α-cristobalite SiO2(101) surface with 4.9 OCH3 groups per nm², reaction OMe* + SiMe3(NMe2) → NMe2* + SiMe3(OMe) (SiMe3(NMe2) = (dimethylamino)trimethylsilane), 1.63 nm² cell / ωB97M-V//r2SCAN+rVV10 (remark: r2SCAN+rVV10 missed its lab check on barriers; a lower, reacted state exists) / activation barrier (from the adsorbed state): 1.64 eV
clean Si(001)-2×1, strained by +3.0% in its plane, reaction GeH4(g) → GeH3* + H* (dissociative adsorption) at the two atoms of one dimer (bare Si and bare Si), 2.51 nm² cell / rev-vdW-DF2//r2SCAN+rVV10 (remark: r2SCAN+rVV10 missed its lab check on barriers) / activation barrier (from the adsorbed state): 0.31 eV / transition-state energy (relative to the separated reactants): -0.12 eV / reverse barrier: 2.07 eV / overall barrier (largest rise from any state to a later one): 0.31 eV